Relaxed structures from a DFT study of these cases:
- tricarbonyl(trimethylenemethane)ruthenium adsorbed on a full inhibitor layer of (dimethylamino)trimethylsilane (bound by SiMe3(NMe2) + H* → SiC3H9* + C2H7N; 2.8 per nm²) on hydroxylated wurtzite ZnO(0001), with 5.6 bridging OH per nm²
- the reaction Ru(tmm)(CO)3 → RuC7H6O3* (in which the surface's O-H bond parts; Ru(tmm)(CO)3 = tricarbonyl(trimethylenemethane)ruthenium) at a full inhibitor layer of (dimethylamino)trimethylsilane (bound by SiMe3(NMe2) + H* → SiC3H9* + C2H7N; 2.8 per nm²) on hydroxylated wurtzite ZnO(0001), with 5.6 bridging OH per nm²
- the reaction Ru(tmm)(CO)3 → Ru(tmm)(CO)2* + CO (Ru(tmm)(CO)3 = tricarbonyl(trimethylenemethane)ruthenium) at a full inhibitor layer of (dimethylamino)trimethylsilane (bound by SiMe3(NMe2) + H* → SiC3H9* + C2H7N; 2.8 per nm²) on hydroxylated wurtzite ZnO(0001), with 5.6 bridging OH per nm²
- tricarbonyl(trimethylenemethane)ruthenium adsorbed on a full inhibitor layer of (dimethylamino)trimethylsilane (bound by SiMe3(NMe2) + H* → SiC3H9* + C2H7N; 2.8 per nm²), less one molecule per cell, on hydroxylated wurtzite ZnO(0001), with 5.6 bridging OH per nm²
- the reaction Ru(tmm)(CO)3 → RuC7H6O3* (in which the surface's O-H bond parts; Ru(tmm)(CO)3 = tricarbonyl(trimethylenemethane)ruthenium) at a full inhibitor layer of (dimethylamino)trimethylsilane (bound by SiMe3(NMe2) + H* → SiC3H9* + C2H7N; 2.8 per nm²), less one molecule per cell, on hydroxylated wurtzite ZnO(0001), with 5.6 bridging OH per nm²
- the reaction Ru(tmm)(CO)3 → Ru(tmm)(CO)2* + CO (Ru(tmm)(CO)3 = tricarbonyl(trimethylenemethane)ruthenium) at a full inhibitor layer of (dimethylamino)trimethylsilane (bound by SiMe3(NMe2) + H* → SiC3H9* + C2H7N; 2.8 per nm²), less one molecule per cell, on hydroxylated wurtzite ZnO(0001), with 5.6 bridging OH per nm²

They can include metastable forms and reference structures, such as a clean host or a free molecule. Learned potentials proposed many of the starting structures, and made any amorphous part.

A slab (C15H46O74RuSi3Zn64), relaxed in r2SCAN+rVV10 with the first 72 atoms held:
203
Lattice="12.9027 0 0 -6.4513 11.174 0 0 0 30" pbc="T T F"
H -0.041 1.796 6
H 6.411 1.796 6
H -1.653 4.59 6
H 4.798 4.59 6
H -3.266 7.383 6
H 3.185 7.383 6
H -4.879 10.177 6
H 1.572 10.177 6
O -0.044 1.796 6.964
O 3.194 1.811 6.997
O 6.407 1.796 6.964
O 9.645 1.811 6.997
O -1.657 4.589 6.964
O 1.581 4.605 6.997
O 4.794 4.589 6.964
O 8.033 4.605 6.997
O -3.27 7.383 6.964
O -0.032 7.398 6.997
O 3.182 7.383 6.964
O 6.42 7.398 6.997
O -4.883 10.176 6.964
O -1.644 10.192 6.997
O 1.569 10.176 6.964
O 4.807 10.192 6.997
Zn 4.696 0.817 7.592
Zn 11.148 0.817 7.592
Zn 1.662 0.919 7.625
Zn 8.113 0.919 7.625
Zn 3.084 3.61 7.592
Zn 9.535 3.61 7.592
Zn 0.049 3.712 7.625
Zn 6.5 3.712 7.625
Zn 1.471 6.404 7.592
Zn 7.922 6.404 7.592
Zn -1.564 6.506 7.625
Zn 4.887 6.506 7.625
Zn -0.142 9.197 7.592
Zn 6.309 9.197 7.592
Zn -3.177 9.299 7.625
Zn 3.275 9.299 7.625
O 1.54 0.836 9.559
O 7.991 0.836 9.559
O 4.808 0.884 9.586
O 11.26 0.884 9.586
O -0.073 3.629 9.559
O 6.379 3.629 9.559
O 3.196 3.677 9.586
O 9.647 3.677 9.586
O -1.686 6.423 9.559
O 4.766 6.423 9.559
O 1.583 6.471 9.586
O 8.034 6.471 9.586
O -3.298 9.216 9.559
O 3.153 9.216 9.559
O -0.03 9.264 9.586
O 6.421 9.264 9.586
Zn 3.163 1.796 10.166
Zn 9.615 1.796 10.166
Zn 1.551 4.59 10.166
Zn 8.002 4.59 10.166
Zn -0.062 7.383 10.166
Zn 6.389 7.383 10.166
Zn -1.675 10.177 10.166
Zn 4.776 10.177 10.166
Zn -0.034 1.787 10.272
Zn 6.417 1.787 10.272
Zn -1.647 4.58 10.272
Zn 4.804 4.58 10.272
Zn -3.26 7.374 10.272
Zn 3.191 7.374 10.272
Zn -4.873 10.168 10.272
Zn 1.578 10.168 10.272
O 3.138 1.746 12.123
O 9.569 1.803 12.135
O 1.528 4.529 12.125
O 7.939 4.58 12.125
O -0.081 7.334 12.118
O 6.314 7.381 12.117
O -1.719 10.121 12.13
O 4.699 10.171 12.138
O -0.012 1.758 12.236
O 6.418 1.846 12.227
O -1.61 4.546 12.232
O 4.818 4.628 12.23
O -3.226 7.37 12.241
O 3.194 7.423 12.223
O -4.853 10.149 12.228
O 1.576 10.219 12.233
Zn 4.791 0.838 12.676
Zn 11.195 0.869 12.718
Zn 3.188 3.63 12.685
Zn 9.577 3.681 12.705
Zn 1.57 6.418 12.673
Zn 7.959 6.466 12.652
Zn -0.061 9.22 12.675
Zn 6.351 9.256 12.689
Zn 1.593 0.821 12.936
Zn 8.001 0.899 12.945
Zn -0.011 3.603 12.932
Zn -1.624 6.4 12.893
Zn 6.389 3.683 12.99
Zn 4.766 6.47 12.97
Zn -3.275 9.225 12.963
Zn 3.146 9.251 12.977
O 4.807 0.769 14.597
O 3.207 3.574 14.607
O 9.522 3.796 14.636
O 1.563 6.349 14.586
O 7.912 6.561 14.568
O -0.062 9.148 14.598
O 6.29 9.309 14.611
O 11.141 0.932 14.662
O 1.649 0.791 14.931
O 8.007 0.973 14.938
O -1.574 6.326 14.913
O 0.039 3.544 14.961
O 6.392 3.726 15.002
O 4.752 6.519 14.958
O -3.257 9.183 15.006
O 3.102 9.279 14.994
Zn 3.294 1.77 15.302
Zn 9.635 1.969 15.339
Zn 1.686 4.557 15.311
Zn -3.287 7.22 15.316
Zn 0.059 7.349 15.302
Zn 6.383 7.502 15.328
Zn -1.567 10.149 15.321
Zn 4.766 10.268 15.347
Zn 8.005 4.777 15.395
Zn -0.105 1.619 15.492
Zn -1.698 4.405 15.467
Zn 1.396 10.171 15.508
Zn 6.233 1.748 15.575
Zn 4.646 4.548 15.598
Zn 2.97 7.291 15.637
Zn -5.063 10.052 15.612
O 3.024 5.326 16.676
O -0.146 10.891 16.659
O 6.184 11.088 16.677
O 4.587 2.407 16.781
O 10.787 2.916 16.812
O 8.976 5.943 16.787
O 1.243 7.869 16.849
O 7.479 8.363 16.9
H 8.156 7.677 17.053
H -1.184 6.015 17.545
H 2.974 5.153 17.62
H 9.425 5.607 17.567
H -0.165 10.646 17.589
H 6.127 10.953 17.629
H 0.266 5.002 17.675
H -2.611 10.746 17.684
H 9.976 0.174 17.829
H 8.505 1.148 17.843
H 2.318 0.45 17.895
O 5.897 4.982 17.93
O 3.655 9.033 17.86
C -0.288 5.821 18.148
C 4.678 8.554 18.127
C 6.065 6.1 18.2
C 3.332 0.323 18.297
Si 4.248 1.967 18.322
Si 0.736 7.392 18.326
C 9.458 0.976 18.358
Si 10.491 2.537 18.377
H -1.273 8.88 18.443
H 2.191 3.364 18.549
Ru 6.308 7.879 18.698
H -0.156 1.559 18.819
H 8.539 4.046 18.781
H 6.495 1.102 19.013
H -0.627 5.462 19.123
C -0.422 8.657 19.094
C 3.086 3.184 19.152
H 2.973 6.583 19.177
C -0.824 2.257 19.331
C 9.493 3.846 19.279
H 0.096 9.594 19.325
H -3.216 11.079 19.303
H 9.22 0.604 19.359
C 5.784 1.845 19.379
H 6.301 2.807 19.405
H 3.577 4.141 19.351
H 10.03 4.792 19.393
H -0.271 3.19 19.465
H -5.207 10.238 19.517
C 2.089 7.077 19.584
H -3.909 8.133 19.592
C 6.846 9.698 19.917
C 8.122 7.637 20.011
H 2.432 8.013 20.029
H -0.828 8.283 20.039
H 2.746 2.79 20.115
H 6.005 10.296 20.248
H -1.027 1.853 20.327
H 9.257 3.494 20.289
H 5.524 1.578 20.407
H 1.698 6.45 20.391
H 8.273 6.636 20.398
C 7.067 8.434 20.545
C 5.858 7.703 20.825
H 5.942 6.696 21.216
H 4.984 8.255 21.151
